Computed values

Cs5BiO4 (C2/m, #12) by HSE06 -> computed E_g 2.1 eV
Sr4UON4 (I4/m, #87) by r²SCAN -> atomic volume 17 Å³/atom
MgBeSi2P4 (P21) by HSE06 -> formation energy per atom -0.4 eV per atom
Nb2ReNi9 (C2/m) by r²SCAN -> B_0 246 GPa
HfTiO4 (C2/c) by r²SCAN -> depth of the hole polaron level 1.46 eV, stabilisation energy of the self-trapped hole relative to the delocalised hole 0.44 eV
Be2GeSi7O18 (P1, #1) by HSEsol -> formation energy per atom -2.8 eV per atom
Ti13Si3B20 (P-6m2, #187), element: Si by r²SCAN -> specific surface energy of the easiest face in its most favourable termination 2.28 J m-2, WF of the most easily formed facet in its most stable termination 4.99 eV, plan-view Si share of the lowest-surface-energy plane 87 %
BaSiN2 (Cmce), (010) surface by r²SCAN (remark: on (010), O next to Ba, H to Ba and N) -> r²SCAN barrier height ΔE‡ for dissociating adsorbed H2O 0.03 eV, H2O dissociation TS energy (r2SCAN) -0.84 eV
half-Heusler HfPtGe (F-43m) by r2SCANh -> computed E_g 1.7 eV
BeAl2ThN4 (I-42m, #121) by r²SCAN -> magnetic moment 0.0 μB/atom
ScCuSb (R3m, #160) by r²SCAN -> formation energy per atom -0.7 eV per atom
PdAuRe2N4 (Pmma, #51) by r2SCAN, harmonic -> lowest Γ-point optical phonon frequency (r2SCAN, negative if imaginary) 52 1/cm, ω_max(Γ) (r2SCAN, no LO-TO splitting) 869 1/cm, min. cell-doubling phonon freq. (r2SCAN, imaginary as negative) 31 1/cm, largest imaginary phonon frequency (r2SCAN, given as negative, 0 if none) 0 1/cm, phonon cutoff frequency from r2SCAN 869 1/cm, first moment of the normalized r2SCAN phonon density of states 417 1/cm
HfSiO4 (P21/c) by r²SCAN -> magnetic moment 0.0 μB/atom
Ni2Cu2Zn3Sn (P-4m2), (100) surface by r²SCAN (remark: on the NiCuZn2 side of (100), nearest to Ni) -> E_a(H2(g) dissociative adsorption, r2SCAN) 0.08 eV
Ni12FeO13 (R-3), neutral Ni vacancy, Ni-rich by r2SCAN+U -> defect formation energy 0.7 eV
Al2SiS2 (R-3m) by HSE06 -> computed E_g 1.0 eV